Crystal  Symmetry  Case  Functional  Result
RbLiTeCl6  #149  -  r2SCAN+SOC  effective mass of electrons 2.15 mₑ
ZrS  #129  Mg dopant on a Zr site (MgZr), 12.5% Mg-doped  DFT (LDA)  electronic density of states near the Fermi level (within about 0.4 eV) 0.558 states/eV per atom